Calculated properties

crystal	symmetry	case	method	result
LiC5H3O4N2·H2O	P1	-	r²SCAN and r²SCAN+rVV10	refractive index for light polarized at θ = 69° from z and φ = −50° from x 1.423; refractive index for light polarized at θ = 52° from z and φ = −158° from x 1.718; refractive index for light polarized at θ = 45° from z and φ = 61° from x 1.762
Mg2Pt	I4/mcm	-	r2SCAN meta-GGA	vibrational free energy F_vib at T = 50 K 33 meV/atom; vibrational free energy F_vib at T = 100 K 30 meV/atom; vibrational free energy F_vib at T = 200 K 12 meV/atom; vibrational free energy F_vib at T = 298 K -16 meV/atom; vibrational free energy F_vib at T = 600 K -146 meV/atom; vibrational free energy F_vib at T = 1000 K -377 meV/atom
half-Heusler ZrPtSn	-	-	r2SCAN meta-GGA	highest polar LO phonon frequency 206 1/cm
pyrite-type MgSe2	-	300 K	r2SCAN meta-GGA	κL 6.4 W/(m·K); lattice thermal conductivity without isotope scattering 6.9 W/(m·K); κph with boundary scattering for 100 nm grains 4.5 W/(m·K); lattice heat diffusivity 3.7 mm²/s; isochoric volumetric heat capacity 1.72 MJ/(m³ K); heat-capacity-weighted anharmonic linewidth-to-frequency ratio in percent 1.3